First-principles data

crystal & space group & system & functional & ionization potential (IP) [eV] \\
\hline
KCl$_{3}$ (001) & No. 2 & film 22.8 angstroms in thickness & HSEsol & 7.85 \\
SrCuAs & - & film, in (11-20) orientation,, thickness t ≈ 8 Å (ordered-cell indices), P substitution at the outermost As sites & BLYP & 2.58 \\
Cd$_{2}$ZnSe$_{3}$ (11-20) & No. 156 & film 8.4 angstroms in thickness & PBEsol & 5.72 \\
Al3P2Sb & Imm2 & (010) surface, 12.1 Å film & r2SCAN+D4 & 4.89 \\